First-principles data

Boltzmann equation in r2SCAN+U, with Cu's mass set to 12 run on delafossite cuprous ferrite, temperature: 300, mass of: Cu, mass: 12.0 finished: mean phonon Γ/ω at 300 K (r2SCAN+U BTE, atomic mass of one species altered) = 1.70 %, off-diagonal fraction of the phonon thermal conductivity at 300 K in an r2SCAN+U BTE calculation with the mass of one atomic species changed = 1.00 %, four-phonon scattering fraction for heat-carrying phonons at 300 K (BTE, r2SCAN+U, one element's mass changed) = 11.0 %, phonon mean free path at 50% cumulative lattice thermal conductivity at 300 K (BTE, r2SCAN+U, one element's mass changed) = 93.1 nm
Boltzmann equation in r2SCAN+U, with As's mass set to 31 run on BaCuAsO4F in P212121, temperature: 300, mass of: As, mass: 31.0 finished: mean phonon Γ/ω at 300 K (r2SCAN+U BTE, atomic mass of one species altered) = 3.99 %, off-diagonal fraction of the phonon thermal conductivity at 300 K in an r2SCAN+U BTE calculation with the mass of one atomic species changed = 28.33 %, four-phonon scattering fraction for heat-carrying phonons at 300 K (BTE, r2SCAN+U, one element's mass changed) = 14.3 %, phonon mean free path at 50% cumulative lattice thermal conductivity at 300 K (BTE, r2SCAN+U, one element's mass changed) = 17.4 nm